Calculated properties

## aminated monoclinic HfO2(001), with 3.8 bridging NH2 and 3.8 bridging OH per nm², then modified (added HCl: 1.9 per nm²), recoil ejection of HfCl from the surface, single trajectory, E_recoil = 25.11 eV, HfCl with its bridging ligands kicked collectively along the outward normal, 6 Hf–O + 1 Cl–Hf bonds to the surface, Hf depth 3.18 Å below the top atom, cell area 1.06 nm², 0 K, leaving fragment = kicked atoms + ligands still attached − any lost
r²SCAN molecular dynamics results
remark: may be off, as the trajectory didn't conserve energy well
normal kinetic energy of the departing fragment at 104.8 fs: 4.50 eV
normal kinetic energy of the departing fragment at 133.3 fs: 2.52 eV
normal kinetic energy of the departing fragment at 167.43 fs: 2.19 eV
normal kinetic energy of the departing fragment at 204.72 fs: 1.34 eV
normal kinetic energy of the departing fragment at 255.43 fs: 0.83 eV
normal kinetic energy of the departing fragment at 309.36 fs: 0.77 eV